Na2Pb(OH)6 (R-3) | r2SCAN+rVV10 | VB1–VB2 splitting: 0.02 eV
C15H9NO6 (P2_1/m, #11) | r2SCAN+rVV10 | shortest H–O bond length: 0.98 Å | shortest C–H bond length: 1.07 Å | shortest C–O bond length: 1.21 Å | shortest O–N bond length: 1.23 Å | shortest C–C distance: 1.35 Å
C12H12AgNO3S (P2_1, #4) | r2SCAN+rVV10 | shortest C–H bond length: 1.08 Å | shortest C–N bond length: 1.34 Å | shortest C–C distance: 1.39 Å | shortest O–S bond length: 1.46 Å | shortest Ag–N bond length: 2.21 Å
VCuZn intermetallic (Cmme, #67) | r2SCAN | ΔHf: -0.02 eV atom⁻¹